Computed values

Formula, Space group, Theory, Remark, Energy relative to the composition-weighted average of AuPS2 and AuPSe2 in their Pm forms [meV atom⁻¹]
monoclinic Au2P2S3Se, "Cm, monoclinic", optB88-vdW, doubtful: the cell and its end members may not have kept one structure, 19.39